Computed values

With r2SCAN+rVV10, we obtain for Pt single atom on free-standing 1L 1H-MoS₂ with an opposite-face S divacancy at minimum separation, at 6% biaxial tensile strain (at the minimum-energy position) an atom–sheet distance, measured from the sheet's mid-plane of 0.00 Å, a Bader charge on the Pt atom of -0.84 e and a d_min(Pt–Mo) of 2.38 Å.
With r2SCAN ΔSCF on r2SCAN+rVV10 geometries, we obtain for an O atom (in C4H10AlO4; bonded to C and Al; accepting an H bond from O) of the adsorbed product of the step O-AlMe(OiPr)* + O3 → O-AlMe(OCMe2-OOOH)* (earlier: AlMe2(OiPr) monomer binds at O-H and loses Me as CH4) on α-cristobalite SiO2(101) with 4.9 single silanols per nm² (coverage 0.61 per nm²) (remark: not checked against measurements; the product may have lower forms) an O 1s binding energy shift relative to O bonded to C and Al in gas-phase AlMe2(OiPr) of 0.23 eV, an initial-state part of the O 1s shift (relative to O bonded to C and Al in gaseous AlMe2(OiPr)) of 0.85 eV and a final-state (screening) part of the O 1s shift (relative to O bonded to C and Al in gaseous AlMe2(OiPr)) of -0.62 eV.
With ωB97M-V//ωB97X-D3(BJ), we obtain for the gas-phase dissociative electron attachment e⁻ + MoF4(NH2) → MoF3(NH2) + F⁻ (remark: not checked against measurements) a thermochemical onset at 0 K of 1.21 eV.
Calculations on gas-phase fragmentation of the MoO₂Br⁻ anion to MoO₂⁻ and atomic bromine with ωB97M-V//ωB97X-D3(BJ) (remark: not checked against measurements; a ground state's spin is unsure) yield a 0 K dissociation energy of 4.40 eV.
Calculations on gaseous Se(SiMe3)Cl (name: chloro(trimethylsilyl)selenium) with binary-encounter-Bethe (BEB) theory on Hartree-Fock orbitals with an ωB97M-V threshold (remark: not checked against measurements) yield a σ_ion (total, electron impact, 70 eV) of 18.9 Å², a σ_ion (total, electron impact, 100 eV) of 18.0 Å², a σ_ion (total, electron impact, 200 eV) of 13.8 Å², a σ_ion (total, electron impact, 500 eV) of 7.87 Å² and a σ_ion (total, electron impact, 1000 eV) of 4.71 Å².
Calculations on the reaction Ru(acac)2* + H* → Ru(acac)* + Hacac* on Al-terminated RuAl(100) (Hacac: acetylacetone (enol), acac: acetylacetonate) with rev-vdW-DF2 (remark: this method missed its lab check; only an estimate, as no saddle converged) yield an activation energy Ea (reference: reactants adsorbed separately) of 2.32 eV.
With r2SCAN+rVV10, we obtain for polar orthorhombic (Pca21) ZrO2 with Cr on 18.8% of the cation sites and compensating vacancies on 4.69% of the O sites (stress-free, one quasi-random Zr26Cr6O61 cell) (remark: the polar phase is strongly distorted) a CN_eff(Cr) of 5.3, a mean bond length at Cr sites of 1.990 Å, a CN_eff(Zr) of 6.4, a mean bond length at Zr sites of 2.129 Å, a CN_eff(O) of 3.3 and a mean bond length at O sites of 2.104 Å.
Calculations on a hydroxyl's O at interstitial H (charge +1) in amorphous indium-gallium oxide (3:1 In:Ga) with LAK with a full core hole on r2SCAN geometries (remark: such values missed their lab check; a learned potential made the glass; some sites aren't minima in HSE06; some sites include a lasting rearrangement of the glass) yield a mean O K-edge absorption onset over 16 sites (cross-section threshold 0.25 Mb, 1 eV broadening, calibrated to the measured ZnO peak) of 533.58 eV, an O K-edge XANES onset energy (minimum across 16 sites, 0.25 Mb cross-section criterion, 1 eV broadening, energy scale aligned with the measured ZnO peak) of 532.85 eV, an onset energy E_onset of the O K absorption edge at 0.25 Mb (largest of 16 site values, 1 eV broadening, calibrated against the measured ZnO peak) of 534.25 eV, an O K-edge NEXAFS onset scatter (1σ, N = 16 sites) of 0.34 eV, a mean O K-edge leading-edge position at 0.25 Mb for the 4 sites with 2 In and 1 Ga in the first coordination shell (1 eV broadening, calibrated to the experimental ZnO peak position) of 533.79 eV and a 9-site average of the K-shell photoabsorption threshold Eth of O in 3-fold In coordination (0.25 Mb crossing, 1 eV smearing, calibrated to the experimental ZnO peak position) of 533.42 eV.
With a collision-limit estimate on PBE0-D3(BJ), we obtain for the gas-phase reaction BMe2Cl → BMeCl + Me (remark: not checked against measurements) a log10 of the upper-bound first-order rate constant (s⁻¹) in the high-pressure limit at 200 °C of -28.2, a log10 of the upper-bound first-order rate constant (s⁻¹) in the high-pressure limit at 300 °C of -20.0 and a log10 of the upper-bound first-order rate constant (s⁻¹) in the high-pressure limit at 400 °C of -14.2.
Calculations on bis(ethylcyclopentadienyl)ruthenium adsorbed on a full inhibitor layer of acetic acid (bound by AcOH + OH* → C2H3O2* + H2O; 6.7 per nm²), less one molecule per cell, on a-HfO₂ with a surface OH coverage of 6.7 per nm² (slab cell with a surface area of 1.19 nm²) with rev-vdW-DF2//r2SCAN+rVV10 (remark: not checked against measurements; one patch of a glass that a learned potential made) yield a molecular ΔE_ads (negative for binding) of -0.60 eV.
Calculations on ZrNi2Si2 in I4/mmm with PBEsol + Boltzmann transport (remark: the same calculation in r2SCAN missed its lab check) yield a phonon-limited electrical resistivity along a at 295 K of 15.3 uOhm cm, a ρph along the c axis at 295 K of 8.53 uOhm cm and an average electrical resistivity over crystal directions at 295 K, phonon scattering only of 12.1 uOhm cm.
With HISS, we obtain for interstitial O in amorphous In-Ga-Zn oxide (In:Ga:Zn = 2:1:1) (at a site where it rests at charge 0 as a peroxide ion, with O bonded to Zn at 2.09 Å, Zn at 2.13 Å, In at 2.36 Å, and O bonded to Ga at 1.95 Å, Zn at 2.08 Å, In at 2.36 Å, Fermi level at the conduction band minimum, against ½O2) (remark: a learned potential made the glass; not checked against measurements, and a related check on crystals missed; one site in one model) an E^f (q = 0) of 0.58 eV.
Calculations on NiSi₂ (fluorite, C1), Σ11 (113)[1-10] symmetric tilt GB, B on Si site (one impurity atom per 0.72 nm²) with DFT-PBEsol (remark: not checked against measurements; the solute relaxes over 1 Å off that site) yield a minimum segregation energy over all sites, relative to a substitutional site in bulk NiSi₂ (negative if bound) of -0.90 eV.
With optB88-vdW//r2SCAN+rVV10, we obtain for the reaction C6H11O* + H2O → C6H12O + OH* at a full inhibitor layer of 3-hexyne (bound by hexyne + H* → C6H11*; 2.8 per nm²) on Cu2O(100) with 5.6 bridging OH per nm² (a model of copper's native oxide) (1.43 nm² cell) (remark: r2SCAN+rVV10 missed its lab check on layers' densities and losses; the reference surface relaxed to a lower form) an ETS − E(separated reactants) of 0.38 eV, a reaction energy to the adsorbed products, relative to the separated reactants of 0.20 eV, an overall reaction energy, separated reactants to separated products of 0.50 eV and a desorption energy of the gaseous by-product of 0.30 eV.
With ωB97X-D3(BJ), we obtain for gaseous FeCl(CO) (name: carbonylchloroiron) an energy of zero-point vibrations of 0.235 eV, a min. harmonic vib. freq. of 28 cm⁻¹ and a highest harmonic frequency ω_max of 2137 cm⁻¹.
With rev-vdW-DF2, we obtain for solid W(dmamp)2(NtBu)2 (P-1 molecular crystal with 2 formula units in the primitive unit cell) (remark: this method missed its lab check on differences between like compounds; melting and decomposition are ignored; this method overstates metal-organics' vapor pressures, on average over tenfold; this functional's sublimation energies depend on the pseudopotentials) a decadic logarithm of the saturation pressure p_sat in Pa at 25 °C of -4.2, a decadic logarithm of the saturation pressure p_sat in Pa at 100 °C of 0.3, a decadic logarithm of the saturation pressure p_sat in Pa at 150 °C of 2.4, a decadic logarithm of the saturation pressure p_sat in Pa at 200 °C of 4.0 and a sublimation temperature T_sub at a vapour pressure of 1 mmHg of 416 K.
Calculations on an F atom (bonded to 2 Ti of the surface) of reacted MoF6 (split into F5MoO (with O from the slab, on Ti) and F (on Ti)) on hydroxylated anatase TiO2(001), with 4.7 terminal OH per nm² (coverage 0.78 per nm²) with HSE06 ΔSCF on r2SCAN+rVV10 geometries (remark: not checked against measurements; the real surface's full reconstruction is left out; other products may be lower) yield an EB(F 1s) − EB(F 1s, F bonded to Mo in MoF₆ gas) of -2.77 eV.
Calculations on the gas-phase dissociation BMe(OH2) → BMe + H2O with CCSD(T)//ωB97X-D3(BJ) (remark: not checked against measurements) yield a D_0 of 0.16 eV.
With DD-PBE0 on r2SCAN+rVV10 geometries, we obtain for Ruddlesden-Popper Sr2TiO4 with 1 Ba for Sr in 4 formula units (stress-free, space group P4mm) (remark: not checked against measurements) a calculated bandgap of 3.8 eV.
With PBEsol ΔSCF on r2SCAN+rVV10 geometries, we obtain for a Cl atom (in Cl2HSi; bonded to Si; one of 2 alike) of reacted SiHCl3 (split into Cl2H2OSi (with OH from the slab, with no bond to the surface) and Cl (on Si)) on Si(100)-2×1 surface saturated with H–Si–Si–OH dimers, all oriented the same way within a row (surface concentration Γ = 0.85 nm⁻²) (remark: not checked against measurements; other products may be lower) an EB(Cl 2p3/2) − EB(Cl 2p3/2, Cl bonded to Si in SiHCl₃ gas) of -1.99 eV.
Calculations on the gas-phase reaction Ge(nPr)4 → GeH(nPr)3 + propene with CCSD(T)//PBE0-D3(BJ) (remark: not checked against measurements) yield a ΔH_298K for the reaction of 107.2 kJ/mol.
With r2SCAN+rVV10, we obtain for O-doped wurtzite Ga₀.₇₅Sc₀.₂₅N with O on 6.25% of anion sites and charge-compensating vacancies on 2.08% of cation sites (zero stress, one Ga₃₅Sc₁₂N₄₅O₃ special quasirandom structure (SQS)) (remark: not checked against measurements) a basal-plane static dielectric constant at fixed strain of 10.14 and an ε33^S (static) of 12.74.
With rev-vdW-DF2, we obtain for solid Ga2(C7H10NO)2(Me)4 (C7H10NO has SMILES [O-]N=C1CC2CCC1C2) (molecular crystal, space group C2/c, 2 formula units per primitive cell) an intermolecular d_min(Ga···C) of 4.19 Å.
With DFT-r2SCAN, we obtain for an O atom (bonded to 1 In and 3 Zn; 3.41 Å from the defect) at an O vacancy (charge +2; the missing O was bonded to 2 In and 2 Zn; nearest metals Zn at 2.3 Å, In at 2.5 Å, In at 2.7 Å, Zn at 3.1 Å and Zn at 3.2 Å) in amorphous In-Zn oxide (In:Zn = 1:1) (remark: such values missed their lab check; a learned potential made the glass) a ¹⁷O quadrupole coupling C_Q (eQV_zz/h) of -2.81 MHz and an electric field gradient asymmetry parameter of 0.82.